At the HSE level, hexagonal CoPd₅ (space group P6̄2m, hexagonal) (+0.75% equibiaxial strain in (101̄0)) (remark: doubtful: the cells may be in different spin or electronic states, so their differences needn't come from the stated change) shows a density of states within about 0.2 eV of the Fermi energy of 0.566 states/eV per atom, a degree of spin polarisation around E_F of -61.95 %, a largest on-site spin moment of 2.675 μ_B, a strain energy per atom of -62.98 meV atom⁻¹ and an average in-plane stress (tensile positive) of 1.549 GPa.
According to BEEF-vdW, W2Al (space group P-3m1) has a density of states within about 0.2 eV of the Fermi energy of 0.534 states/eV per atom, a mean magnitude of the group velocity on the Fermi surface of 5.661 10⁵ m/s, a ħω_p (directional average) of 5.901 eV, a free-carrier plasma energy in the ab plane of 6.158 eV, a c-axis Drude plasma frequency of 5.350 eV and an orientation-averaged ρλ product of 9.392 10⁻¹⁶ Ω m².
According to HSE, tetragonal CaNPt (space group P4₂/mmc, tetragonal) (+1.5% equibiaxial strain in (110)) has a density of states within about 0.2 eV of the Fermi energy of 0.246 states/eV per atom, a strain energy per atom of 2.446 meV atom⁻¹ and an average in-plane stress (tensile positive) of 1.624 GPa.
At the GGA-PBEsol level, L12 Ir₃Nb ([110] axis strained uniaxially by +2%) shows a density of states within about 0.2 eV of the Fermi energy of 0.405 states/eV per atom, a mean magnitude of the group velocity on the Fermi surface of 6.012 10⁵ m/s, a strain energy per atom of 9.787 meV atom⁻¹ and a stress along the uniaxial loading direction (positive for tension) of 10.45 GPa.